Computed values

Within r2SCAN, SrCsH3 (Pm-3m) is found to have an effective mass of electrons of 0.47 mₑ.
Within r2SCAN, In3PAs2 (Pm) (Pm chemical order, 44% hetero-pairs) is found to have an effective mass of electrons of 0.03 mₑ.